First-principles data

[PBEsol] Ru4Rh (P-3m1): near-Fermi-level density of states (DOS, window half-width ≈ 0.2 eV) = 0.875 states/eV per atom
[HSE12] Co2Pd3Ni4(110) slab (C2/m), 10.2 Å slab: computed band gap = 0.0 eV
[HSEsol+SOC] Ta2Mo5(0001) slab (R-3m), 12.8 Å slab: near-Fermi-level density of states (DOS, window half-width ≈ 0.2 eV) = 0.447 states/eV per atom
[PBEsol+SOC] CrIr (P4/mmm), (101) surface, 6.4 Å film (remark: doubtful): magnetization M = 0.3 Bohr magnetons per atom
[r²SCAN] BaAlBO3F2 (P-62c), P atom occupying an O lattice site, 1-in-18 replacement: total spin moment per cell = 1 μB, largest local magnetic moment (spin contribution) = 0.279 μB
[HSE06] Ba2Zn, (110) film, about 12 Å thick, with Hf for the outermost Ba: computed band gap = 0.0 eV
[optB88-vdW] MgSnO2 (Pmm2), Sb atom occupying a Sn lattice site (site 1 of 2), 1-in-6 replacement (remark: doubtful): ΔE_sub = 1.6 eV
[PBEsol+DMFT] CoPt2Cu2 (R3m): maximum PM-phase persistent d-shell moment = 1.748 μB, maximum instantaneous local moment of a d shell = 1.926 μB
[rVV10] AuGaTe2 (P1), Cd substituting for Ga (next to 1 Au and 4 Te), 1 in 8: ΔE_sub = 0.1 eV
[PBEsol] Zr2VN2 (C2/m): computed band gap = 0.0 eV
[PBEsol] U3Au3Sn4 (I-43d) (remark: not the ground state): lattice parameter along the a axis = 9.735 angstrom
[PBEsol] Hf9TiIn2 (P4/mmm), neutral interstitial H atom, 24-atom supercell, referenced to the pure elements: E_form = -0.8 eV
[PET-OMat-S (machine-learned potential)] rock salt PbS: G_H = 26.33 GPa, Young's modulus (Voigt–Reuss–Hill average) = 67.00 GPa, C11 = 82.45 GPa, C12 = 25.91 GPa, C13 = 38.59 GPa, C33 = 69.87 GPa [lab value: shear modulus 34.3 GPa (treated as isotropic solid), Young's modulus 70.2 GPa (300 K, ultrasonic pulse-echo), C11 127 GPa (galena, single crystal, 298 K), C12 29.8 GPa (galena, single crystal, 298 K)]
[optB86b-vdW] Mg2LaPt (Cmcm) (remark: doubtful: it includes the strain energy of another functional's geometry): ΔE_f = -0.7 eV atom⁻¹
[r2SCAN+rVV10+SOC] Cu3AsS4 (P-43m), vanadium atom occupying an As lattice site, 1-in-4 replacement: ΔE_sub = -2.7 eV
[HSE06] Nb2Pt3 (Immm), (001) surface, 14.2 Å film (remark: doubtful: it includes the strain energy of another functional's geometry): surface energy per unit area = 2.8 J m-2
[optB88-vdW] HfZrW4 (F-43m): ΔE_f = -0.2 eV atom⁻¹
[LDA] AgS2 (Fmmm), sheet, 1L nanosheet: ionization potential (IP) = 5.7 eV
[PBEsol] Fe5Sn (C2/m), (110) surface, 14.2 Å film: vacuum work function = 4.1 eV
[HSE06] Rb2NaP(10-10) slab (P63/mmc), 9.1 Å slab (remark: doubtful: it includes the strain energy of another functional's geometry): surface energy per unit area = 0.3 J m-2
[r²SCAN] Sr2CuInO3S (P4/nmm), Ba atom occupying a Sr lattice site (4-fold site), 1-in-8 replacement: lattice parameter along the a axis = 4.109 angstrom, cell length c = 15.68 angstrom, average nearest-neighbor distance at the 4-coordinate dopant site = 2.708 angstrom, change in cell volume per atom = 1.502 %
[PBEsol] Rh2Ga5 (C2/c): bulk modulus B = 118 GPa
[HSE06] Hf3Co2Ge3 (Cmcm): volume per atom = 16 Å³ per atom
[vdW-DF-cx] TaMo3CN3 (P3m1), Cl substituting for C, 1 in 4 (remark: doubtful: it includes the strain energy of another functional's geometry): ΔE_sub = 3.0 eV
[GAM] Cd3Zn2Se5 (Cm): volume per atom = 29 Å³ per atom
[r2SCAN+rVV10] MnPt2Cu6(001) slab (C2/m), 11.1 Å slab (remark: not the ground state): magnetization M = 0.5 Bohr magnetons per atom
[PBEsol] BeAg2SiTe4 (I-4): computed maximum gap around the Fermi energy = 0.853 eV, computed electronic gap between occupied and empty levels = 0.853 eV
[HISS] CuZn3InS5 (P1): computed maximum gap around the Fermi energy = 2.846 eV, computed electronic gap between occupied and empty levels = 2.846 eV
[HSE12s] pyrochlore Y2V2O7, Pd atom occupying a vanadium lattice site, 1-in-8 replacement: total spin moment per cell = 7 μB, largest local magnetic moment (spin contribution) = 0.898 μB
[HSE06] Zn3InAlSe6 (R3), neutral Se vacancy (next to 1 Al, 1 In and 1 Zn), 33-atom cell: average outward movement of the atoms coordinating the defect site = -0.101 angstrom, maximum host-atom displacement = 0.851 angstrom
[PBEsol] Ca2Ag6Zn(0001) slab (P-3m1), 12.1 Å slab: computed band gap = 0.0 eV
[MEAM (force field)] MnFe5Ni6(100) slab (C2/m), 18.2 Å slab: surface energy per unit area = 1.9 J m-2